Calculated properties

Formula; Space group; Case; Functional; Density of states within about 0.4 eV of the Fermi level [states/eV per atom]
tetragonal CuAgBaSb2; P4/nmm; -; r2SCAN+SOC; 0.322
tetragonal YLa4Mg3; P4/mmm; lanthanum-site strontium (13-fold site), 1 out of 16; HSE06 hybrid DFT; 0.978